formula & symmetry & method & energy of mixing from Cu2HgSnSe4 and Ag2HgSnSe4 in the I-42m structure [meV/atom] \\
\hline
tetragonal CuAgHgSnSe$_{4}$ & I$\bar{4}$, No. 82 & SG4 & -2.149 \\